Simulation summary

Formula; Case; Functional; Mean distance from H to 3 W neighbours (for the defect's H) [Å]
2H-WS2; vacancy-H pair (v_S–H_i), 2H stacking, experimental cell dimensions, defect charge +1, trigonal C3v configuration; HSE06 hybrid DFT; 2.046